DFT results

Calculations on BaHfSe3 [P63/mmc] with HSE06+D3 yield a net moment of 0.00 μB per atom.